With DFT (r2SCAN), we obtain for the B_Ge–P_Ge pair in germanium (Ge) (at the measured lattice, charge 0, atom: Ge with 1 P at 2.45 Å and 3 Ge at 2.46 to 2.49 Å, 2.4 Å from the defect) a Bader charge of Ge (ground state) of 0.15 e and a change in the Bader charge of Ge (from the perfect crystal) of 0.15 e.